DFT results

unimolecular decomposition of WBr6(g) to WBr5(g) and Br(g) by PBE0-D3(BJ)//ωB97X-D3(BJ) (remark: not checked against measurements) => BDE(0 K) 1.45 eV
the gas-phase dissociation SiH2=NH → SiHNH + H, parent molecule: silanimine by B2GP-PLYP-D3(BJ)//ωB97X-D3(BJ) (remark: not checked against measurements) => BDE(0 K) 3.36 eV